Calculated properties

formula; symmetry; case; theory; remark; result
IrBeB3; Pmn2_1; (101) slab; DFT-PBEsol; may be polar; surface energy 2.5 J/m²
Ag2MgGeS4; I-42m; (105) slab; DFT-r2SCAN; -; surface energy 0.5 J/m²
Cu2ZrTe2Se; C2/m; -; DFT-r2SCAN; -; volume 24 Å³ per atom
Tl2Ta3NbO11; C2/c; -; DFT-r2SCAN; -; bulk modulus 179 GPa
KAgTa2N4; P-3m1; -; DFT-HSE06; -; energy of formation -0.7 eV per atom
Li2NiSnO4; P2/m; -; DFT-HSE06; -; "calculated least direct gap 3.80 eV; calculated band gap with spin-orbit coupling 3.79 eV"
Cs2Tl8Al10HfGe9O40; P1; -; DFT-HSE06; -; calculated band gap 4.8 eV
Ag4NiCo2MnO8; P312; -; r2SCAN+U; the magnetic order is undecided; "largest atomic moment 2.71 μB; magnetisation 0.02 T; lead of parallel spins over the best other order -8 meV per magnetic atom"
hafnium germanate; I4_1/amd; -; DFT-r2SCAN; -; "mean linear thermal expansion at 300 K in the full quasi-harmonic approximation by r2SCAN 2.8 10⁻⁶/K; share of the positive part of the expansion at 300 K that modes with a negative Grüneisen parameter cancel, by r2SCAN 20 %"
Y4SiSe3; R-3m; (01-18) slab; DFT-PBEsol; -; surface energy 0.7 J/m²
Rh2Te; Fm-3m; -; DFT-PBEsol; -; "density 10.39 g/cm³; energy above competing phases 90 meV/atom; states at Fermi level 0.82 per eV per atom"
(NH4)3CsGe4Br12; R3; -; r2SCAN+rVV10; -; energy of formation -0.7 eV per atom